Computed values

Mg2LuAs2 in P-3m1
functional: PBEsol
bulk modulus: 69 GPa